Simulation summary

crystal & symmetry & functional & bulk elastic modulus [GPa] \\
\hline
HfNbN2 & P-3m1, #164 & GGA-PBEsol & 307 \\
Y4AsN3 & Pm-3m & GGA-PBEsol & 129 \\
Si2Se3S & P2_1, #4 & rVV10 & 19 \\
Si2CSn & Fmm2, #42 & GGA-PBEsol & 100 \\
Fr4CuBr3 & Cmmm, #65 & PET-MAD-S 1.6 (machine-learned potential) & 11 \\
CaMg4Ge3 & P4/mmm, #123 & GGA-PBEsol & 53 \\
CsRbAl2S4 & C2 & GGA-PBEsol & 17 \\
Sr2MgAl & P4mm & GGA-PBEsol & 22 \\
InBiSe & P21/m & HSE06+D3(BJ) & 23 \\
CuIn3Sb2S2 & P-4m2, #115 & GGA-PBEsol & 54 \\
Li2AlInSeS3 & P1 & PET-OMat-S (machine-learned potential) & 39 \\
Y4InAl & P-6m2 & PET-OMat-S (machine-learned potential) & 53 \\
Mo2SeTe3 & Pm, #6 & rVV10 & 40 \\
MgSnSeO6 & P312 & GGA-PBEsol & 123 \\
InAlS3 & R3c, #161 & r²SCAN & 91 \\
In4P2BiSb & P3m1, #156 & GGA-PBEsol & 49 \\